Calculated properties

surface obtained by adding 6.1 O atoms per nm² to bare Cu(111), recoil ejection of O from the surface, one trajectory with 4.79 eV imparted along the outward normal to the topmost atom, O, held to the surface by 3 O-Cu bonds, 0.66 nm² surface cell at 0 K by r2SCAN molecular dynamics → largest force drawing O back toward the surface 4.36 eV/Å, height of the O atom above its initial position when the force peaks 0.71 angstrom, exit angle relative to the surface normal as the oxygen breaks free 13 degrees, lateral kinetic energy of the O atom as it clears the surface 0.01 eV, E_kin of the slab at the instant the ejected O clears the surface 0.07 eV, Δr_max of the slab atoms as the ejected O comes clear 0.18 angstrom